| Formula | Space group | Case | Functional | Remark | Cell volume per atom [Å³/atom] |
|---|---|---|---|---|---|
| BaSrTi2O6 (BST 50/50) | P4mm | -1.6% uniaxial strain along [110] | rigid-ion Morse (force field) | doubtful | 12.4 |
| Zr2OsCu | P4/mmm | - | PBE | - | 17.6 |